Calculations on SiO2: α-quartz with 2 O added, structure b89a30 with PBEsol yield an E_rel (start = 0) of -3.15 eV.
With r²SCAN, we obtain for Si: the Si(001) surface with 3 F added, structure 4ed240 an E_rel (start = 0) of -1.38 eV.
With PBEsol, we obtain for HfO2: monoclinic HfO2 with 2 F and 1 N added, and 2 O removed, in charge state −1, structure ee0979 an E_rel (start = 0) of 0.18 eV.
With PBEsol, we obtain for Al2O3: α-Al2O3 with 3 H added, in charge state +1, structure 707ae8 an E_rel (start = 0) of -2.65 eV.